| Crystal | System | Method | Remark | Initial-state O 1s binding-energy shift (relative to its element's mean in the defect-free film) [eV] | Initial-state O 1s binding-energy shift (relative to the same atom without the defect) [eV] |
|---|---|---|---|---|---|
| a-InGaZnO$_{4}$ (cooling rate 270 K/ps) | O atom (bonded to 3 In and 1 Ga; 3.16 Å from the defect) at an O vacancy (charge +2; the missing O was bonded to 1 In, 1 Ga and 1 Zn; nearest metals Zn at 1.7 Å, In at 2.1 Å, Ga at 2.9 Å, Zn at 3.2 Å and Zn at 3.5 Å) | DFT-r2SCAN | not checked against measurements; a learned potential made the glass; includes a lasting rearrangement of the glass; without the cell's charged background, about 0.2 eV higher per unit of positive charge; with the core hole its sign may differ | 0.25 | 0.55 |